r2SCAN meta-GGA gives Y4Au2ZnGa (space group R-3m) a formation energy of -0.73 eV/atom.